DFT results

1. α-cristobalite SiO2(101) with 4.9 single silanols per nm², reaction O-H* + V(NEtMe)4 → O-V(NEtMe)3* + HNEtMe (first ligand exchange), 1.63 nm² cell: rev-vdW-DF2//r2SCAN+rVV10 (remark: r2SCAN+rVV10 missed its lab check on barriers; a barrierless path may exist; a higher saddle may lie on the way; the saddle covers only a later part of the step) forward barrier from the beginning of the reaction path 0.13 eV, E_TS relative to separated reactants -1.06 eV